Simulation summary

[HISS] V_O + 2 N (replacing 2 O beside the vacancy) near the a-InGaZnO4/a-SiO2 interface (model no. 2), within non-crystalline InGaZnO4, 1.3 Å from interface no. 2 (remark: one site in one model; shallow levels aren't counted; a nearby site is lower; a lower state of another sort isn't counted; the defect moves or rebonds away from this site; includes a wider rearrangement of the stack): stable charge state at the a-InGaZnO4 VBM = 4 e, stable defect charge for the Fermi level at the bottom of the conduction band of amorphous InGaZnO4 = 0.00 e
[TASK] O vacancy with added N near the amorphous Al2O3/amorphous InGaZnO4 interface, within non-crystalline Al2O3, 5.1 Å from interface no. 1 (remark: one site in one model; shallow levels aren't counted): stable charge state at the a-InGaZnO4 VBM = 1 e, stable defect charge for the Fermi level at the bottom of the conduction band of amorphous InGaZnO4 = -1 e